{"compound": "WTi2VO8", "space_group": "Cmmm", "system": "(100) surface, 9.8 Å film", "method": "optPBE-vdW", "remark": "not the ground state", "net magnetization [μ_B/atom]": 0.24}
{"compound": "aluminum gallium selenide (AlGa2Se3)", "space_group": "P-1, triclinic", "method": "DFT (LDA)", "orientationally averaged effective hole mass (harmonic average) [m0]": 0.241, "ΔE_mix vs. R-3m GaSe and R-3m AlSe [meV per atom]": -9.723}